{"formula": "a 2-atom Al cluster on α-cristobalite SiO2(101) with 2.4 OSiMe3 and 2.4 OH per nm²", "case": "unreacted with the surface", "xc": "r2SCAN+rVV10", "remark": "this method missed its lab check; may include a change of the surface itself; an atom lies within the surface; the flat form isn't level", "energy difference between heaped or upright and flat-lying structures (former minus latter) [eV]": -0.20}
{"formula": "a 4-atom Re cluster on bare β-Si3N4(0001)", "case": "unreacted with the surface", "xc": "PBEsol", "remark": "the same calculation in r2SCAN+rVV10 missed its lab check; the program warned about an electronic state; the surface is metastable, as it has a lower form; the flat form isn't level", "energy difference between heaped or upright and flat-lying structures (former minus latter) [eV]": -1.24}
{"formula": "adsorbed manganese cluster of 5 atoms on clean TiC(100)", "case": "unreacted adsorbed state", "xc": "PBEsol", "remark": "the same calculation in r2SCAN+rVV10 missed its lab check", "energy difference between heaped or upright and flat-lying structures (former minus latter) [eV]": -0.28}
{"formula": "a 4-atom In cluster on monolayer MoTe2", "case": "unreacted with the surface", "xc": "HSE06+D3(BJ)//r2SCAN+rVV10", "remark": "the same calculation in r2SCAN+rVV10 missed its lab check", "energy difference between heaped or upright and flat-lying structures (former minus latter) [eV]": 0.70}
{"formula": "Sn_4 cluster on bare TiSi₂(001) with the C54 (Strukturbericht) structure", "case": "unreacted adsorbed state", "xc": "r2SCAN+rVV10", "remark": "this method missed its lab check; the thin slab distorts; the surface is metastable, as it has a lower form", "energy difference between heaped or upright and flat-lying structures (former minus latter) [eV]": 1.38}
{"formula": "iron cluster containing 3 atoms, supported on copper(100)", "case": "unreacted adsorbed state", "xc": "RPBE", "remark": "the same calculation in r2SCAN+rVV10 missed its lab check", "energy difference between heaped or upright and flat-lying structures (former minus latter) [eV]": 0.94}
{"formula": "a 3-atom Ag cluster on bare rutile TiO2(110)", "case": "unreacted with the surface", "xc": "rev-vdW-DF2", "remark": "the same calculation in r2SCAN+rVV10 missed its lab check; depends on the slab's thickness", "energy difference between heaped or upright and flat-lying structures (former minus latter) [eV]": -0.18}
{"formula": "niobium cluster containing 5 atoms, supported on rhodium(111)", "case": "unreacted adsorbed state", "xc": "RPBE", "remark": "the same calculation in r2SCAN+rVV10 missed its lab check", "energy difference between heaped or upright and flat-lying structures (former minus latter) [eV]": 0.89}
{"formula": "adsorbed rhenium cluster of 5 atoms on clean TaC(100)", "case": "unreacted adsorbed state", "xc": "r2SCAN+rVV10", "remark": "this method missed its lab check", "energy difference between heaped or upright and flat-lying structures (former minus latter) [eV]": -0.72}
{"formula": "adsorbed tin cluster of 3 atoms on clean GaAs(110)", "case": "unreacted adsorbed state", "xc": "rev-vdW-DF2", "remark": "the same calculation in r2SCAN+rVV10 missed its lab check; the flat form isn't level", "energy difference between heaped or upright and flat-lying structures (former minus latter) [eV]": 0.83}
{"formula": "palladium cluster containing 4 atoms, supported on platinum(111)", "case": "unreacted adsorbed state", "xc": "PBEsol", "remark": "the same calculation in r2SCAN+rVV10 missed its lab check", "energy difference between heaped or upright and flat-lying structures (former minus latter) [eV]": 1.15}
{"formula": "rhenium cluster containing 6 atoms, supported on molybdenum(110)", "case": "unreacted adsorbed state", "xc": "r2SCAN+rVV10", "remark": "this method missed its lab check", "energy difference between heaped or upright and flat-lying structures (former minus latter) [eV]": 1.08}